First-principles data

compound & symmetry & case & theory & remark & result \\
\hline
Au$_{2}$Hf & I4/mmm & - & OFR2 & - & cell volume per atom 17.9 Å3/atom \\
CdHgSeTe & Pm & -0.8% uniaxial strain along [001] & r²SCAN & - & longest Se bond length in the first coordination shell 2.725 Å; mean transverse strain ε$_{trans}$ 0.283 % \\
Sc$_{2}$ZnLi$_{2}$Se$_{4}$S & Cm & - & PBEsol & - & direction-averaged optical dielectric constant 5.586; directionally averaged long-wavelength refractive index 2.363 \\
SnCdCuAgSeS$_{3}$ & P1 & -1.5% biaxial strain in the (010) plane & PBEsol & - & E$_{strain}$ 2.405 meV/atom; mean in-plane normal stress in the tension-positive convention -1.123 GPa \\
Mg2GeO4 & Fd-3m & -1.5% uniaxial strain along [001] & BLYP & - & E$_{strain}$ 1.462 meV/atom; axial stress under uniaxial loading (tensile positive) -2.955 GPa \\
Cu2In2S3Te & C2 & - & r²SCAN & without LO-TO splitting & ω$_{max}$(Γ) 302 cm⁻¹ \\
SnCaK$_{2}$O$_{4}$ & P2/m & - & LDA & - & calculated band gap 1.95 eV \\
CrCa$_{2}$SbO$_{6}$ & C2/m & - & HSE06 & - & m$_{e}$* 0.83 m_0 \\
MgLaAu2Zn2 & P-3m1 & - & PET-OMat-S (machine-learned potential) & - & second-order elastic constant C$_{44}$ 21.03 GPa; polycrystalline Poisson's ratio ν (Hill average) 0.347 \\
niobium iron antimonide half-Heusler & - & -2% biaxial strain in the (001) plane & r²SCAN & - & crystal density 8.894 g/cm^3; average distance from each atom to its closest neighbor 2.541 Å; distance from niobium to the closest atom in its first coordination shell 2.541 Å; longest Nb bond length in the first coordination shell 2.541 Å; ε$_{zz}$ (z normal to the (001) plane) 1.232 % \\
PtLaMgGe$_{2}$ & I$\bar{4}$m2 & - & PET-OMat-S (machine-learned potential) & - & wavenumber of the lowest-lying optical phonon at the Brillouin zone centre (negative if imaginary) 64.14 cm⁻¹ \\
CuHfP & P$\bar{6}$m2 & - & MS-B86bl & - & calculated band gap 0.00 eV \\